Simulation summary

| Formula | Symmetry | Method | Energy of formation [eV/atom] |
|---|---|---|---|
| orthorhombic NbRuSi | Pnma, #62 | PBEsol | -0.72 |
| cubic Ti6Ga2N | Fm-3m, #225 | PBEsol | -0.75 |